Calculated properties

bare Pd(111), surface Pd atom (bonded to 9 Pd, and to O of the adsorbate; 0.1 Å above the adsorbate-free surface's top heavy atom; one of 3 alike) beside intact adsorbed RuO4, coverage 0.95 per nm²; r2SCAN+rVV10; shortest Pd–Pd bond 2.74 Å; length of the longest palladium–palladium bond 2.82 Å; Pd(surface)-O(adsorbate) bond distance 2.04 Å